r²SCAN+rVV10 predicts that Ti (0001) [P63/mmc] grown on InGaO3 (0001) [P63/mmc] (remark: this method failed a lab check: work of separation) has a work of separation (WoS) of 4.49 J m-2.
r²SCAN+rVV10 predicts that PbS (111) [Fm-3m] grown on Zn2SiO4 (21-31) [R-3] has a work of separation (WoS) of 1.01 J m-2, a minimum atom–atom distance between film and substrate of 2.22 Å and an interfacial dipole of -1.10 eV.